Compound	System	Functional	Remark	Result
isolated Rh⁰–Ta⁰ atom pair	pair energy minus the sum of the isolated-atom energies, lowest state found	scalar-relativistic LDA	not checked against measurements; lacks spin-orbit coupling, which matters here	two-body interaction energy at 1.8 Å separation -5.198 eV; two-body interaction energy at 2 Å separation -6.948 eV
isolated Ti⁰–Cs⁰ atom pair	pair energy minus the sum of the isolated-atom energies, lowest state found	scalar-relativistic r2SCAN	not checked against measurements; r2SCAN's free Ti atom has a configuration that isn't the lowest in CCSD(T)	two-body interaction energy at 1.6 Å separation 18.93 eV; two-body interaction energy at 1.8 Å separation 8.747 eV; two-body interaction energy at 2 Å separation 3.861 eV; two-body interaction energy at 2.2 Å separation 1.590 eV; two-body interaction energy at 2.4 Å separation 0.543 eV; two-body interaction energy at 2.6 Å separation 0.006 eV
isolated Al⁰–Cl⁰ atom pair	pair energy minus the sum of the isolated-atom energies, lowest state found	scalar-relativistic Hartree-Fock	not checked against measurements	two-body interaction energy at 0.4 Å separation 1089.2 eV; two-body interaction energy at 0.45 Å separation 803.7 eV; two-body interaction energy at 0.5 Å separation 592.3 eV; two-body interaction energy at 0.6 Å separation 339.7 eV; two-body interaction energy at 0.7 Å separation 209.3 eV; two-body interaction energy at 0.8 Å separation 136.9 eV
an isolated pair of neutral C and I atoms	lowest electronic state found, relative to the separate atoms	scalar-relativistic ωB97M-V	not checked against measurements	two-body interaction energy at 1.8 Å separation -2.257 eV; two-body interaction energy at 2 Å separation -2.820 eV
isolated Y⁰–Mo⁰ atom pair	pair energy minus the sum of the isolated-atom energies, lowest state found	scalar-relativistic PBE0	not checked against measurements	two-body interaction energy at 0.7 Å separation 804.5 eV; two-body interaction energy at 0.8 Å separation 498.8 eV; two-body interaction energy at 0.9 Å separation 309.2 eV; two-body interaction energy at 1 Å separation 192.0 eV; two-body interaction energy at 1.1 Å separation 119.4 eV; two-body interaction energy at 1.2 Å separation 74.55 eV
an isolated pair of neutral Ca and Tc atoms	lowest electronic state found, relative to the separate atoms	scalar-relativistic CCSD(T)	not checked against measurements; less sure, as one determinant describes the pair poorly	two-body interaction energy at 1.8 Å separation 2.796 eV; two-body interaction energy at 2 Å separation 1.006 eV
isolated Ru⁰–La⁰ atom pair	pair energy minus the sum of the isolated-atom energies, lowest state found	scalar-relativistic Hartree-Fock	not checked against measurements	two-body interaction energy at 1.4 Å separation 37.18 eV; two-body interaction energy at 1.5 Å separation 22.05 eV; two-body interaction energy at 1.6 Å separation 12.72 eV; two-body interaction energy at 1.8 Å separation 3.766 eV; two-body interaction energy at 2 Å separation 1.040 eV
an isolated pair of neutral Pd and In atoms	lowest electronic state found, relative to the separate atoms	scalar-relativistic PBE0	not checked against measurements	two-body interaction energy at 0.8 Å separation 619.8 eV; two-body interaction energy at 0.9 Å separation 387.4 eV; two-body interaction energy at 1 Å separation 249.6 eV; two-body interaction energy at 1.1 Å separation 162.4 eV; two-body interaction energy at 1.2 Å separation 106.6 eV; two-body interaction energy at 1.3 Å separation 69.39 eV
isolated Si⁰–S⁰ atom pair	pair energy minus the sum of the isolated-atom energies, lowest state found	scalar-relativistic MP2	not checked against measurements	two-body interaction energy at 1.6 Å separation -3.522 eV
an isolated pair of neutral Mn and Pd atoms	lowest electronic state found, relative to the separate atoms	scalar-relativistic r2SCAN	not checked against measurements	two-body interaction energy at 0.25 Å separation 11652.9 eV; two-body interaction energy at 0.3 Å separation 7489.9 eV; two-body interaction energy at 0.35 Å separation 5029.5 eV; two-body interaction energy at 0.4 Å separation 3501.9 eV; two-body interaction energy at 0.45 Å separation 2507.9 eV; two-body interaction energy at 0.5 Å separation 1846.0 eV
isolated Ar⁰–Ru⁰ atom pair	pair energy minus the sum of the isolated-atom energies, lowest state found	scalar-relativistic r2SCAN	not checked against measurements	two-body interaction energy at 0.25 Å separation 8451.2 eV; two-body interaction energy at 0.3 Å separation 5605.8 eV; two-body interaction energy at 0.35 Å separation 3888.4 eV; two-body interaction energy at 0.4 Å separation 2701.1 eV; two-body interaction energy at 0.45 Å separation 1934.1 eV; two-body interaction energy at 0.5 Å separation 1425.2 eV
isolated S⁰–Sr⁰ atom pair	pair energy minus the sum of the isolated-atom energies, lowest state found	scalar-relativistic Hartree-Fock	not checked against measurements	two-body interaction energy at 0.2 Å separation 11188.0 eV; two-body interaction energy at 0.25 Å separation 6858.2 eV; two-body interaction energy at 0.3 Å separation 4472.4 eV; two-body interaction energy at 0.35 Å separation 3088.3 eV; two-body interaction energy at 0.4 Å separation 2234.8 eV; two-body interaction energy at 0.45 Å separation 1642.7 eV
an isolated pair of neutral Cl and Cr atoms	lowest electronic state found, relative to the separate atoms	scalar-relativistic Hartree-Fock	not checked against measurements	two-body interaction energy at 1.1 Å separation 48.95 eV; two-body interaction energy at 1.2 Å separation 33.31 eV; two-body interaction energy at 1.3 Å separation 22.56 eV; two-body interaction energy at 1.4 Å separation 14.48 eV; two-body interaction energy at 1.5 Å separation 8.685 eV; two-body interaction energy at 1.6 Å separation 4.598 eV
an isolated pair of neutral Mo and Re atoms	lowest electronic state found, relative to the separate atoms	scalar-relativistic PBE0	not checked against measurements	two-body interaction energy at 0.8 Å separation 631.7 eV; two-body interaction energy at 0.9 Å separation 371.7 eV; two-body interaction energy at 1 Å separation 220.1 eV
isolated Li⁰–Ti⁰ atom pair	pair energy minus the sum of the isolated-atom energies, lowest state found	scalar-relativistic PBE0	not checked against measurements	two-body interaction energy at 0.7 Å separation 72.57 eV; two-body interaction energy at 0.8 Å separation 46.57 eV; two-body interaction energy at 0.9 Å separation 29.62 eV; two-body interaction energy at 1 Å separation 18.84 eV; two-body interaction energy at 1.1 Å separation 12.16 eV; two-body interaction energy at 1.2 Å separation 8.084 eV
isolated Cl⁰–Se⁰ atom pair	pair energy minus the sum of the isolated-atom energies, lowest state found	scalar-relativistic CCSD(T)	not checked against measurements	two-body interaction energy at 0.4 Å separation 2096.4 eV; two-body interaction energy at 0.45 Å separation 1551.1 eV; two-body interaction energy at 0.5 Å separation 1143.1 eV; two-body interaction energy at 0.6 Å separation 628.0 eV; two-body interaction energy at 0.7 Å separation 374.6 eV; two-body interaction energy at 0.8 Å separation 239.4 eV